First-principles data

With ωB97M-V/SMD//B3LYP-D4, we obtain for the aqueous cleavage of the Ge-Ge bond of Ge(OH)2-Ge on an edge of a ten-atom cage cut from germanium and capped with H, as on a (100) face (a cluster model of germanium) by HF (associative pathway, 3 additional explicit waters, etchant concentration 1 mol/L) (remark: this method missed its lab check) an electronic energy of the reactant complex relative to the separated reactants of -46.9 kJ/mol, an electronic energy of the first transition state relative to the separated reactants (Ge-F forms and 2 H transfers) of 3.3 kJ/mol, an electronic energy of the first intermediate relative to the separated reactants (adduct) of -6.6 kJ/mol, an electronic energy of the second transition state relative to the separated reactants (Ge-Ge breaks) of 55.6 kJ/mol, an electronic energy of the second intermediate relative to the separated reactants (with the bond broken and a new group on the center) of 53.1 kJ/mol and an electronic energy of the third transition state relative to the separated reactants (H transfer) of 66.8 kJ/mol. With ωB97M-V/SMD//B3LYP-D4, we obtain for the aqueous cleavage of the Si-O bond of Si(CH2NH2)(OH)2-OSiH3 (a cluster model of a low-k film or a silane's monolayer) by water (neat H₂O, associative path, 3 added explicit H₂O) (remark: this method missed its lab check) an electronic energy of the reactant complex relative to the separated reactants of -65.9 kJ/mol, an electronic energy of the first transition state relative to the separated reactants (Si-O forms and H transfer) of -18.0 kJ/mol, an electronic energy of the intermediate relative to the separated reactants (adduct) of -64.8 kJ/mol, an electronic energy of the second transition state relative to the separated reactants (Si-O breaks) of -35.6 kJ/mol and an electronic energy of the product complex relative to the separated reactants of -63.2 kJ/mol. With ωB97M-V/SMD//B3LYP-D4, we obtain for the aqueous cleavage of the Si-O bond of SiF2-O in the ring SiF2O(SiH2O)3 (a cluster model of SiO2) by HF2⁻ (associative pathway, 3 additional explicit waters, etchant concentration 1 mol/L) (remark: this method missed its lab check) an electronic energy of the reactant complex relative to the separated reactants of -49.5 kJ/mol, an electronic energy of the first transition state relative to the separated reactants (Si-F forms) of -50.3 kJ/mol, an electronic energy of the first intermediate relative to the separated reactants (adduct) of -84.3 kJ/mol, an electronic energy of the second transition state relative to the separated reactants (Si-F forms and 2 H transfers) of -59.2 kJ/mol, an electronic energy of the second intermediate relative to the separated reactants (adduct) of -96.9 kJ/mol and an electronic energy of the third transition state relative to the separated reactants (H transfer) of -96.4 kJ/mol. With ωB97M-V/SMD//B3LYP-D4, we obtain for the aqueous cleavage of the Si-O bond of Si(OSiH3)2(NH2)-OSiH3 (a cluster model of silicon oxynitride) by water (3 further explicit waters, in pure water, associative path) (remark: this method missed its lab check) an electronic energy of the reactant complex relative to the separated reactants of -28.3 kJ/mol, an electronic energy of the first transition state relative to the separated reactants (Si-O forms and 3 H transfers) of 18.7 kJ/mol, an electronic energy of the intermediate relative to the separated reactants (adduct) of -77.0 kJ/mol, an electronic energy of the second transition state relative to the separated reactants (Si-O breaks and H transfer) of 9.3 kJ/mol and an electronic energy of the product complex relative to the separated reactants of -67.1 kJ/mol. With ωB97M-V/SMD//B3LYP-D4, we obtain for the aqueous oxidation of the Si-B bond of Si(OH)3-BH3⁻ (a cluster model of boron-doped silicon) by H2O2 (3 further explicit waters, etchant at 1 mol/L, one-step oxidation) (remark: this method missed its lab check) an electronic energy of the reactant complex relative to the separated reactants of -42.9 kJ/mol and an electronic energy of the product complex relative to the separated reactants of -545.2 kJ/mol. With ωB97M-V/SMD//B3LYP-D4, we obtain for GeH(GeH₃)F-H oxidation at the Ge-H bond (Ge cluster model, oxidant: HO₂⁻, solvent: water) (explicit solvation by 3 extra waters, 1 molar etchant, oxidation in more than one elementary step) (remark: this method missed its lab check) an electronic energy of the reactant complex relative to the separated reactants of -25.0 kJ/mol, an electronic energy of the first transition state relative to the separated reactants (Ge-O forms and 2 H transfers) of -18.7 kJ/mol, an electronic energy of the intermediate relative to the separated reactants (adduct) of -75.6 kJ/mol and an electronic energy of the product complex relative to the separated reactants of -455.2 kJ/mol. With ωB97M-V/SMD//B3LYP-D4, we obtain for aqueous Si-N bond scission in Si(NH₂)₃-NHSi(NH₂)₃ (a cluster representing silicon nitride) by HF in the presence of H₃O⁺ (reactants plus 3 explicit H2O, preformed etchant complex conc. 1 M, associative mechanism) (remark: this method missed its lab check) an electronic energy of the reactant complex relative to the separated reactants of -156.0 kJ/mol, an electronic energy of the first transition state relative to the separated reactants (Si-F forms) of -147.2 kJ/mol, an electronic energy of the first intermediate relative to the separated reactants (adduct) of -208.0 kJ/mol, an electronic energy of the second transition state relative to the separated reactants (H transfer) of -177.9 kJ/mol, an electronic energy of the second intermediate relative to the separated reactants (adduct) of -238.2 kJ/mol and an electronic energy of the third transition state relative to the separated reactants (Si-O forms) of -179.2 kJ/mol. With ωB97M-V/SMD//B3LYP-D4, we obtain for Si–Sn bond oxidation in Si(OH)₃-SnH₃ (SiGeSn cluster model) by aqueous H₂O₂ (explicit solvation by 3 extra waters, 1 molar etchant, oxidation in more than one elementary step) (remark: this method missed its lab check) an electronic energy of the reactant complex relative to the separated reactants of -42.9 kJ/mol, an electronic energy of the first intermediate relative to the separated reactants (adduct) of -9.0 kJ/mol, an electronic energy of the second transition state relative to the separated reactants (Si-Sn breaks and H transfer) of 9.1 kJ/mol, an electronic energy of the second intermediate relative to the separated reactants (with the bond broken and a new group on the center) of -20.8 kJ/mol, an electronic energy of the third transition state relative to the separated reactants (Sn-O forms, O-O breaks and H transfer) of 12.3 kJ/mol and an electronic energy of the product complex relative to the separated reactants of -522.0 kJ/mol.